Crystal & Space group & Functional & Magnetic moment per atom [Bohr magnetons per atom] \\
\hline
Co$_4$Ir & No. 87 & SCAN+rVV10 & 1.7 \\